Simulation summary

r2SCAN meta-GGA run on orthorhombic Eu(OH)At (space group Pnma, #62) finished: calculated bandgap = 0.29 eV